We ran r2SCAN on HSE06 geometries on W_Hf–Mg_Hf in monoclinic HfO2 (space group #14) (charge -2, spin 1, about C1 symmetry, nucleus: O with 1 Hf at 1.99 Å, 1 W at 2.00 Å and 1 Mg at 2.03 Å, 2.0 Å from the atom with the most spin) and found that its ¹⁷O CQ is -2.31 MHz and its integrated spin magnetization in the atom's Voronoi volume is 0.051 electrons.
We ran r2SCAN on HSE06 geometries on Ga on Al's site next to Y on Al's site in alpha-Al2O3 (space group R-3c) (charge -1, spin 1/2, about C1 symmetry, nucleus: O with 3 Al at 1.84 to 1.94 Å and 1 Ga at 1.94 Å, 1.94 Å from the atom with the most spin) (remark: this charge is never the stable one) and found that its ¹⁷O CQ is 1.80 MHz and its integrated spin magnetization in the atom's Voronoi volume is 0.079 electrons.